DFT results

When the (110) face of W5Si6 (No. 139) is calculated with r2SCAN, the work function Φ is 4.52 eV.
When the (10-13) surface of ZrWC2 (P63/mmc) is calculated with r2SCAN, the work function Φ is 3.43 eV.
We ran r2SCAN+rVV10 on the (10-1) face of Sc3SiSe2 (No. 15) and found that its work function Φ is 3.56 eV.
We ran r2SCAN on the (130) face of Ir2AlO6 (No. 60) and found that its work function Φ is 6.04 eV.